DFT results

Task: estimate the PET-MAD-S 1.6+D3(BJ) (machine-learned potential) result for the Cd3Mg2S3Se2(11-20) surface (R3m) (4.1 Å film).
Answer: γ_surf 0.51 J/m2

Q: What does DFT-HSE06 give for a slab cut parallel to the (110) plane of InAuMg (about 9 Å thick, with Cu for the outermost Au)?
A: The theoretical electronic band gap is 0.00 eV.